DFT results

## MoLa2O6 (I4_1/acd, No. 142)
strained cells' stresses (r²SCAN) results
longitudinal elastic constant cl (input to AMSET): 168 GPa

## SnAl3KP4 (P6_3mc, No. 186)
r²SCAN+rVV10 results
volume: 23.0 Å³/atom

## Nb2MgN3 (P-31m, No. 162)
r²SCAN, with independent particles results
extinction coefficient κ of the film at a wavelength of 248 nm: 1.61
real part of the film's complex refractive index at 248 nm: 2.59

## Mg2PtGa (F-43m)
DFT-r2SCAN results
ΔEf: -0.53 eV/atom

## Sc2In8O11 (I4/m)
DFT-r2SCAN results
volume: 17.7 Å³/atom

## BeNi2 (I4/mmm, No. 139)
DFT-r2SCAN results
shear modulus μ: 106 GPa
Young modulus: 272 GPa

## IrPTe (Pbca)
DFT-r2SCAN results
ΔEf: -0.55 eV/atom

## CaAl2O4 (monocalcium aluminate) (R3, No. 146)
an optimally tuned hybrid (PBE-based) results
excess of the minimum direct energy gap over Eg as predicted by the optimally tuned hybrid: 0.19 eV
tuned percentage of short-range HF exchange: 37.0 %
second central moment of the Wannier function used in the tuning procedure: 0.92 Å²